Computed values

formula  space group  theory  calculated energy band gap [eV]
MgAu3  Pmmn  HSE06  0.0